{"formula": "Ti2RhPtSi2", "sg": "P-6m2", "xc": "SevenNet-l3i5 (machine-learned potential)", "remark": "doubtful: it relaxed to a cell whose proportions differ from the given one's by over 8%", "arithmetic mean of the Voigt and Reuss shear moduli [GPa]": 42.99, "Hill-averaged Young's modulus [GPa]": 119.3, "elastic modulus C11 [GPa]": 267.5, "elastic modulus C12 [GPa]": 195.4, "elastic modulus C13 [GPa]": 138.0, "elastic modulus C33 [GPa]": 182.8}
{"formula": "Cd8 S6 Se1 Te1", "sg": "R3m", "xc": "PET-OMat-S (machine-learned potential)", "arithmetic mean of the Voigt and Reuss shear moduli [GPa]": 16.40, "Hill-averaged Young's modulus [GPa]": 44.22, "elastic modulus C11 [GPa]": 73.81, "elastic modulus C12 [GPa]": 36.17, "elastic modulus C13 [GPa]": 33.63, "elastic modulus C33 [GPa]": 82.34}
{"formula": "Ag1 Al4 Ni3", "sg": "Cmmm", "xc": "SevenNet-l3i5 (machine-learned potential)", "remark": "doubtful: it relaxed to a cell whose proportions differ from the given one's by over 8%", "arithmetic mean of the Voigt and Reuss shear moduli [GPa]": 40.43, "Hill-averaged Young's modulus [GPa]": 111.6, "Voigt-Reuss-Hill Poisson ratio ν_VRH": 0.380, "longitudinal wave velocity of the polycrystalline aggregate [km/s]": 5.812, "transverse sound velocity vt of the polycrystalline aggregate [km/s]": 2.557, "Debye temperature from elastic constants [K]": 364.1}
{"formula": "Ni3 Pt1 Ta6", "sg": "Amm2", "xc": "PET-OMat-S (machine-learned potential)", "arithmetic mean of the Voigt and Reuss shear moduli [GPa]": 49.14, "Hill-averaged Young's modulus [GPa]": 136.1, "largest normal-mode wavenumber at the simulation cell's Brillouin-zone center [1/cm]": 202.0, "excess enthalpy over a mechanical mixture of I4/mmm Ta3Ni2 and I4/mmm Ta3Pt2 [meV/atom]": 2.316, "Voigt-Reuss-Hill Poisson ratio ν_VRH": 0.385, "longitudinal wave velocity of the polycrystalline aggregate [km/s]": 4.146}
{"formula": "Al2 Ba1 Te4", "sg": "I422", "xc": "DFT-PBEsol", "arithmetic mean of the Voigt and Reuss shear moduli [GPa]": 15.96, "Hill-averaged Young's modulus [GPa]": 39.70, "elastic modulus C11 [GPa]": 38.42, "elastic modulus C12 [GPa]": 16.34, "elastic modulus C13 [GPa]": 16.20}
{"formula": "In4B2N4AsP", "sg": "Cm", "xc": "PET-OMat-S (machine-learned potential)", "arithmetic mean of the Voigt and Reuss shear moduli [GPa]": 52.65, "Hill-averaged Young's modulus [GPa]": 136.8, "Voigt-Reuss-Hill Poisson ratio ν_VRH": 0.299, "longitudinal wave velocity of the polycrystalline aggregate [km/s]": 5.546, "transverse sound velocity vt of the polycrystalline aggregate [km/s]": 2.968, "Debye temperature from elastic constants [K]": 401.2}
{"formula": "Bi1 F6 Rb3", "sg": "R3", "xc": "DFT-PBEsol", "arithmetic mean of the Voigt and Reuss shear moduli [GPa]": 9.21, "Hill-averaged Young's modulus [GPa]": 24.51, "elastic modulus C11 [GPa]": 45.69, "elastic modulus C12 [GPa]": 26.41, "elastic modulus C13 [GPa]": 17.30, "elastic modulus C33 [GPa]": 23.27}
{"formula": "Pt1 Ti1 Zr2", "sg": "P4/mmm", "xc": "EAM (force field)", "arithmetic mean of the Voigt and Reuss shear moduli [GPa]": 27.28, "Hill-averaged Young's modulus [GPa]": 76.34, "elastic modulus C11 [GPa]": 134.9, "elastic modulus C12 [GPa]": 123.0, "elastic modulus C13 [GPa]": 121.9, "elastic modulus C33 [GPa]": 132.7}
{"formula": "PtSnS", "sg": "Pca21", "xc": "PET-MAD-S 1.6 (machine-learned potential)", "arithmetic mean of the Voigt and Reuss shear moduli [GPa]": 67.32, "Hill-averaged Young's modulus [GPa]": 168.9, "Voigt-Reuss-Hill Poisson ratio ν_VRH": 0.255, "longitudinal wave velocity of the polycrystalline aggregate [km/s]": 4.570, "transverse sound velocity vt of the polycrystalline aggregate [km/s]": 2.622, "Debye temperature from elastic constants [K]": 321.9}
{"formula": "Ba1 O4 Sn1 Sr1", "sg": "Cmcm", "xc": "rigid-ion Morse (force field)", "arithmetic mean of the Voigt and Reuss shear moduli [GPa]": 52.14, "Hill-averaged Young's modulus [GPa]": 134.1, "Voigt-Reuss-Hill Poisson ratio ν_VRH": 0.286, "longitudinal wave velocity of the polycrystalline aggregate [km/s]": 5.317, "transverse sound velocity vt of the polycrystalline aggregate [km/s]": 2.911, "Debye temperature from elastic constants [K]": 385.8}
{"formula": "Al1 H6 Na1 Sr1", "sg": "F-43m", "xc": "PET-MAD-S 1.6 (machine-learned potential)", "arithmetic mean of the Voigt and Reuss shear moduli [GPa]": 27.18, "Hill-averaged Young's modulus [GPa]": 62.82, "elastic modulus C11 [GPa]": 65.68, "elastic modulus C12 [GPa]": 12.80, "elastic modulus C44 [GPa]": 27.68, "Voigt-Reuss-Hill Poisson ratio ν_VRH": 0.156}
{"formula": "GaAl4As5", "sg": "I-4m2", "xc": "PET-OMAD-S (machine-learned potential)", "arithmetic mean of the Voigt and Reuss shear moduli [GPa]": 36.59, "Hill-averaged Young's modulus [GPa]": 92.79, "Voigt-Reuss-Hill Poisson ratio ν_VRH": 0.268, "empirically estimated Vickers hardness [GPa]": 5.525, "longitudinal wave velocity of the polycrystalline aggregate [km/s]": 5.365, "transverse sound velocity vt of the polycrystalline aggregate [km/s]": 3.021}
{"formula": "Ru1 Ti2 Zr1", "sg": "P4/mmm", "xc": "PET-OMat-S (machine-learned potential)", "arithmetic mean of the Voigt and Reuss shear moduli [GPa]": 58.73, "Hill-averaged Young's modulus [GPa]": 153.2, "elastic modulus C11 [GPa]": 242.6, "elastic modulus C12 [GPa]": 89.28, "elastic modulus C13 [GPa]": 85.55, "elastic modulus C33 [GPa]": 182.9}
{"formula": "Mg1 Ru2 V1", "sg": "P4/mmm", "xc": "PET-OMat-S (machine-learned potential)", "arithmetic mean of the Voigt and Reuss shear moduli [GPa]": 80.53, "Hill-averaged Young's modulus [GPa]": 206.1, "elastic modulus C11 [GPa]": 312.1, "elastic modulus C12 [GPa]": 110.1, "elastic modulus C13 [GPa]": 98.23, "elastic modulus C33 [GPa]": 201.7}
{"formula": "Ti3NiCu8", "sg": "P-3m1", "xc": "PET-OMat-S (machine-learned potential)", "arithmetic mean of the Voigt and Reuss shear moduli [GPa]": 26.68, "Hill-averaged Young's modulus [GPa]": 74.86, "elastic modulus C11 [GPa]": 174.7, "elastic modulus C12 [GPa]": 118.1, "elastic modulus C13 [GPa]": 85.48, "elastic modulus C33 [GPa]": 228.8}
{"formula": "Ga1 Ge1 Ta1 Zn1", "sg": "I-4m2", "xc": "MACE-MPA-0 (machine-learned potential)", "arithmetic mean of the Voigt and Reuss shear moduli [GPa]": 68.55, "Hill-averaged Young's modulus [GPa]": 173.6, "elastic modulus C11 [GPa]": 246.9, "elastic modulus C12 [GPa]": 169.1, "elastic modulus C13 [GPa]": 47.53, "elastic modulus C33 [GPa]": 166.4}
{"formula": "Cd1 Li2 O4 Pb1", "sg": "I-42m", "xc": "SevenNet-0 (machine-learned potential)", "remark": "doubtful: it relaxed to a cell whose proportions differ from the given one's by over 8%", "arithmetic mean of the Voigt and Reuss shear moduli [GPa]": 22.09, "Hill-averaged Young's modulus [GPa]": 58.93, "elastic modulus C11 [GPa]": 105.2, "elastic modulus C12 [GPa]": 59.52, "elastic modulus C13 [GPa]": 53.55, "elastic modulus C33 [GPa]": 52.10}
{"formula": "Co1 Sb1 Ti1", "sg": "P4/nmm", "xc": "DFT-HSE06", "arithmetic mean of the Voigt and Reuss shear moduli [GPa]": 71.27, "Hill-averaged Young's modulus [GPa]": 185.6, "elastic modulus C11 [GPa]": 240.0, "elastic modulus C12 [GPa]": 114.6, "elastic modulus C13 [GPa]": 99.50, "elastic modulus C33 [GPa]": 302.0, "experiment": "Co1 Sb1 Ti1 (half-Heusler, F-43m): Young's modulus = 196 GPa (polycrystal, spark plasma sintered, PEM)"}
{"formula": "Ba2 Cu1 Ir1", "sg": "Amm2", "xc": "DFT-r2SCAN", "arithmetic mean of the Voigt and Reuss shear moduli [GPa]": 11.61, "Hill-averaged Young's modulus [GPa]": 31.26, "Voigt-Reuss-Hill Poisson ratio ν_VRH": 0.346, "longitudinal wave velocity of the polycrystalline aggregate [km/s]": 2.582, "transverse sound velocity vt of the polycrystalline aggregate [km/s]": 1.252, "Debye temperature from elastic constants [K]": 135.2}
{"formula": "Na1 O4 Se1", "sg": "P-1", "xc": "DFT-r2SCAN", "arithmetic mean of the Voigt and Reuss shear moduli [GPa]": 16.08, "Hill-averaged Young's modulus [GPa]": 41.41, "Voigt-Reuss-Hill Poisson ratio ν_VRH": 0.288, "longitudinal wave velocity of the polycrystalline aggregate [km/s]": 4.073, "transverse sound velocity vt of the polycrystalline aggregate [km/s]": 2.224}
{"formula": "Al3P2N", "sg": "P-4m2", "xc": "DFT-PBEsol", "arithmetic mean of the Voigt and Reuss shear moduli [GPa]": 58.79, "Hill-averaged Young's modulus [GPa]": 150.3, "elastic modulus C11 [GPa]": 200.7, "elastic modulus C12 [GPa]": 67.81, "elastic modulus C13 [GPa]": 81.53}
{"formula": "C2 Ga4 S1 Se1", "sg": "I-4", "xc": "PET-OMAD-S (machine-learned potential)", "arithmetic mean of the Voigt and Reuss shear moduli [GPa]": 63.67, "Hill-averaged Young's modulus [GPa]": 157.9, "elastic modulus C11 [GPa]": 162.7, "elastic modulus C12 [GPa]": 66.21, "elastic modulus C13 [GPa]": 73.91, "elastic modulus C33 [GPa]": 159.3}
{"formula": "Ca2 Ga1 Li3", "sg": "Cm", "xc": "PET-OMat-S (machine-learned potential)", "arithmetic mean of the Voigt and Reuss shear moduli [GPa]": 12.01, "Hill-averaged Young's modulus [GPa]": 30.48, "Voigt-Reuss-Hill Poisson ratio ν_VRH": 0.268, "longitudinal wave velocity of the polycrystalline aggregate [km/s]": 4.468, "transverse sound velocity vt of the polycrystalline aggregate [km/s]": 2.514, "Debye temperature from elastic constants [K]": 285.4}
{"formula": "Al6 Fe3 Hf1 Ti2", "sg": "Imm2", "xc": "DFT-PBEsol", "arithmetic mean of the Voigt and Reuss shear moduli [GPa]": 60.38, "Hill-averaged Young's modulus [GPa]": 160.3, "Voigt-Reuss-Hill Poisson ratio ν_VRH": 0.328, "longitudinal wave velocity of the polycrystalline aggregate [km/s]": 6.201, "transverse sound velocity vt of the polycrystalline aggregate [km/s]": 3.140}